| Compound | Symmetry | System | Method | Result |
|---|---|---|---|---|
| YScGaSbO7 | Ima2 | wavelength: 248, thickness: 2000, diameter: 50, bias: 3, gap: HSE06, bands: semilocal | HSE06, with r2SCAN's spin-orbit correction | calculated bandgap of the photodiode absorber 4.57 eV |
| NiPtO3 (112) | P21/c, No. 14 | - | r²SCAN | surface energy per unit area 1.67 J/m² |
| Li2MgAg | Fm-3m, No. 225 | - | r²SCAN | shear modulus 10 GPa; Young's modulus of elasticity 27 GPa |
| Li6CaBiSb2 | Immm, No. 71 | treated as non-magnetic | r²SCAN | cell volume per atom 22.9 Å^3/atom |